First-principles data

amorphous HfO₂ surface with an OH density of 6.7 nm⁻², reaction O-Hf(C5H5)(NMe2)2* + H2O → O-Hf(C5H5)(NMe2)(OH)* + HNMe2 (co-reactant's ligand exchange; following O-H* + HfCp(NMe2)3 → O-Hf(C5H5)(NMe2)2* + HNMe2; the grafted Hf is bonded to one O and one OH of the surface), surface cell area 1.19 nm² by r²SCAN+rVV10 (remark: this method missed its lab check on barriers; a higher saddle may lie on the way; one patch of a glass that a learned potential made; the barrier may be largely the molecule's release from another site) => transition-state energy relative to the adsorbed state 0.72 eV, transition state energy with respect to the isolated reactants -0.17 eV, reverse activation energy from the adsorbed products 1.50 eV